First-principles data

the Σ5 (001) twist grain boundary in fcc Cu was studied in r²SCAN (remark: this method missed its lab check), where its γGB equals 0.824 J/m² and its excess volume divided by interface area, δV equals 0.30 angstrom.
the Σ65 (810)[001] symmetric tilt grain boundary in fcc Al was studied in GGA-PBEsol (remark: the same calculation in r2SCAN missed its lab check), where its γGB equals 0.505 J/m².